With r2SCAN meta-GGA, we obtain for the Nb$_3$Al (001) surface in Cmcm an E$_{vac}$ − E$_F$ of 4.7 eV.